Simulation summary

| Crystal | Space group | System | Method | Vacuum work function [eV] |
|---|---|---|---|---|
| ScW2C3 | P63/mmc | (10-10) surface | r2SCAN meta-GGA | 4.18 |
| (310) Sb4Y5Zn surface | I4/m | - | r2SCAN meta-GGA | 3.87 |
| (10-10) NbZn2 surface | P63/mmc | - | r2SCAN meta-GGA | 4.42 |
| (031) Si4Ti5 surface | Pnma | - | r2SCAN meta-GGA | 4.17 |